According to r²SCAN, Hf₂ZrGa (P4/mmm, #123) has a formation energy from the elements of -0.28 eV per atom. According to r²SCAN, Nb₃Co₃C (Fd3̄m, #227) has a magnetic moment on the niobium atom of -0.05 Bohr magnetons. At the r2SCAN+rVV10 level, Hg₃OsF₆ (C2/m, #12) shows an average net Bader charge per Hg atom of 0.32 e, an average net Bader charge per Os atom of 2.74 e and an average net Bader charge per F atom of -0.62 e. According to r²SCAN, La3Ir7Ga2 (R-3m) has an average net Bader charge per La atom of 1.54 e, an average net Bader charge per Ir atom of -0.81 e and an average net Bader charge per Ga atom of 0.52 e.